Calculated properties

## Sc2GaN3 (space group P-3m1)
DFT-PBEsol results
volume: 10.6 Å³ per atom

## hafnium zirconate (HfZrO4) (space group P2_1/c), (001) face, thickness t = 5.4 Å
DFT-PBEsol results
electron affinity: 3.35 eV

## YCuZnP2 (space group P3m1), V_{P}^× (next to 1 Cu and 3 Zn), 30-atom cell, chemical potentials of the pure elements
MACE-MPA-0 (machine-learned potential) results
defect formation energy: 2.39 eV

## RhAl3 (110) surface (space group P4/mmm), thickness t = 8.1 Å
DFT-PBE results
work function: 4.52 eV

## beta1-NiZn (110) surface, thickness t = 3.8 Å
DFT-PBEsol results
work function: 4.53 eV

## MoSiC2 (space group P-4m2)
PET-OMAD-S (machine-learned potential) results
shear modulus (Hill average): 50.41 GPa
Young's modulus (Hill average): 140.3 GPa
elastic constant C11: 282.4 GPa
elastic constant C12: 143.3 GPa
elastic constant C13: 194.0 GPa
elastic constant C33: 340.5 GPa

## hexagonal iron monoselenide (space group P6_3/mmc)
DFT-PBE results
density of states within about 0.4 eV of the Fermi level: 1.117 states/eV per atom
spin polarisation near the Fermi level: -43.69 %
largest spin moment on one atom: 2.272 μB

## GaInAsSb (11-20) surface (space group P3m1), thickness t = 8.7 Å
DFT-PBEsol results
calculated band gap: 0.99 eV